Calculated properties

With DFT (r2SCAN), we obtain for an O atom (bonded to 1 In, 1 Ga and 2 Zn; 3.28 Å from the defect) at an O vacancy (charge 0; the missing O was bonded to 2 Ga and 2 Zn; nearest metals Ga at 1.4 Å, Zn at 1.6 Å, Zn at 2.3 Å, Ga at 2.4 Å and Zn at 3.5 Å) in amorphous InGaZnO4 (a-InGaZnO4) (remark: such values missed their lab check; a learned potential made the glass) a ¹⁷O quadrupole coupling constant (C_Q) of 2.47 MHz and a quadrupole asymmetry parameter η of 0.47.
With transition-state theory on HSE06-D3(BJ)//r²SCAN+rVV10, we obtain for the reaction O-MoOCl3* + H2O → O-MoOCl2(OH)* + HCl (co-reactant's ligand exchange; following O-H* + MoOCl4 → O-MoOCl3* + HCl; the grafted Mo is bonded to one O of the surface) on α-cristobalite SiO2(101) with 4.9 Q3 silanols (single Si-OH) per nm² (1.63 nm² slab cell) (remark: r2SCAN+rVV10 missed its lab check on barriers; the products lie above the transition state) a log₁₀ of the rate of crossing the barrier from the gas, per free site, in s⁻¹, at p = 1 Torr and T = 100 °C of 4.8, a log₁₀ of the rate of crossing the barrier from the gas, per free site, in s⁻¹, at p = 1 Torr and T = 200 °C of 4.0, a log₁₀ of the rate of crossing the barrier from the gas, per free site, in s⁻¹, at p = 1 Torr and T = 300 °C of 3.5, a log₁₀ of the rate of crossing the barrier from the gas, per free site, in s⁻¹, at p = 1 Torr and T = 400 °C of 3.2, a lg(k/s⁻¹), adsorbed state → TS, at 100 °C of 5.5 and a lg(k/s⁻¹), adsorbed state → TS, at 200 °C of 6.8.
Calculations on Si on Hf's site next to a vacancy of O in monoclinic HfO2 (space group P21/c) (charge 0, at a 3-fold site of O, C1 symmetry, atom: the defect's Si, with 3 O as neighbours) with DFT (r2SCAN) yield a largest eigenvalue of the on-site force-constant matrix (all other atoms held fixed) of 24.6 eV/Å², a second-largest eigenvalue of the single-atom Hessian (all other atoms frozen) of 19.3 eV/Å² and a minimum principal value of the onsite force-constant tensor Φ_ii (all other atoms clamped) of 14.8 eV/Å².
Calculations on the (101)[010] symmetric tilt GB in C11b-structure WSi2 with DFT (r2SCAN) (remark: not checked against measurements) yield a grain boundary energy of 0.65 J m-2 and an areal excess volume of 0.07 Å.
Calculations on the complex formed by a Fe interstitial and a H interstitial in diamond cubic Si (net spin moment: 3 μB for charge +2, 2 μB for charge +1, metastable defect configuration for charge +2) with DD-r²SCAN (remark: one charge would lose its carrier to a band) yield an offset ΔQ of the potential energy curve minima for charge states +2 and +1 of 1.67 amu^½ Å and a largest atomic displacement between the +2 and +1 charge states of 0.23 Å.
Calculations on Na2Ca2Ta3O10 (space group #139) (after r2SCAN structural relaxation) with r²SCAN + Boltzmann transport with a constant relaxation time (remark: this method missed its lab check on Hall coefficients for a constant mean free path; the mean Hall coefficient's sign depends on the scattering that is assumed; may not be converged; so anisotropic that a polycrystal's value can lie far from the mean; numerically unsure, as it hardly conducts in one direction) yield an ordinary R_H at 295 K (H ∥ a, low-field limit, negative if electron-like) of 9.28 ×10⁻¹⁰ m³/C, an ordinary Hall coefficient R_0 in the low-field limit (T = 295 K, H ∥ c, negative for electrons) of -14.4 ×10⁻¹⁰ m³/C and a directional mean of the ordinary Hall coefficient for ω_cτ ≪ 1 at 295 K (R_H < 0 for electrons) of 1.39 ×10⁻¹⁰ m³/C.
With r²SCAN-D4//ωB97X-D3(BJ), we obtain for the gas-phase ion-pair formation e⁻ + Sn(OH)4 → Sn(OH)3⁺ + OH⁻ + e⁻ (remark: not checked against measurements) a 0 K thermochemical limit for the reaction of 10.10 eV.
With rev-vdW-DF2, we obtain for CHOH adsorbed on Ru(0001) precovered with 1.9 (Cp) per nm² (1.59 nm² cell) (remark: this method missed its lab check on clean surfaces; an adsorbed state may be short-lived; the clean surface's cell may differ in width) a coverage-induced change in adsorption energy from the clean surface (positive if weaker) of 0.05 eV.